{"compound": "BaLaAu4", "space_group": "I-4m2, No. 119", "system": "(100)-oriented surface, 8.4 Å thin film", "method": "MS1", "workfunction [eV]": 3.00}
{"compound": "BSe", "system": "Si substituting for B in a sheet, 1 in 32", "method": "HISS", "remark": "doubtful", "workfunction [eV]": 2.48}
{"compound": "OsO2Cl2", "system": "point defect F_Cl in a sheet, 1 of 8 replaced", "method": "LDA", "remark": "doubtful", "workfunction [eV]": 6.89}
{"compound": "V2IrC", "space_group": "R3m, No. 160", "system": "(11-20)-oriented surface, 7.1 Å thin film", "method": "PBEsol", "workfunction [eV]": 4.21}